First-principles data

[r²SCAN] Zr6CoCu [I4/mmm, tetragonal]: width of hyperbolic range = 0.00 eV, mean interband ε2 from 800 to 2500 nm = 55
[r²SCAN] PdPt7Si2 [I4/mmm, tetragonal]: width of hyperbolic range = 0.00 eV, mean interband ε2 from 800 to 2500 nm = 45
[r²SCAN] La3Cu2Zn7 [R-3m, rhombohedral]: width of hyperbolic range = 0.00 eV, mean interband ε2 from 800 to 2500 nm = 59
[r²SCAN] Mg2Ti [P-3m1, trigonal]: width of hyperbolic range = 0.08 eV, mean interband ε2 from 800 to 2500 nm = 59
[r²SCAN] BaMgSn6 [P4/mmm, tetragonal]: width of hyperbolic range = 0.64 eV, mean interband ε2 from 800 to 2500 nm = 26
[r²SCAN] Ca3Mg4In4 [Immm, orthorhombic]: width of hyperbolic range = 0.00 eV, mean interband ε2 from 800 to 2500 nm = 27
[r²SCAN] Ni3Au2Ga8 [Cmmm, orthorhombic]: width of hyperbolic range = 0.00 eV, mean interband ε2 from 800 to 2500 nm = 40
[r²SCAN] Ti6RhSe2 [P-62m, hexagonal]: width of hyperbolic range = 0.00 eV, mean interband ε2 from 800 to 2500 nm = 47
[r²SCAN] ScHfZnGa [P4mm]: width of hyperbolic range = 0.00 eV, mean interband ε2 from 800 to 2500 nm = 29
[r²SCAN] Mg7Ga3 [C2/m, monoclinic]: width of hyperbolic range = 0.00 eV, mean interband ε2 from 800 to 2500 nm = 62
[r²SCAN] Sr2LaRh9 [R-3m, rhombohedral]: width of hyperbolic range = 0.00 eV, mean interband ε2 from 800 to 2500 nm = 57
[r²SCAN] BaMg2 [P63/mmc]: width of hyperbolic range = 0.00 eV, mean interband ε2 from 800 to 2500 nm = 44